Calculated properties

| Compound | Space group | Method | Remark | Energy relative to the composition-weighted average of PbS and PbSe in their Fm-3m forms [meV per atom] |
|---|---|---|---|---|
| ordered PbSe₀.₅S₀.₅ | P4/mmm, #123 | GGA-PBE | doubtful: the cell and its end members may not have kept one structure | 12.82 |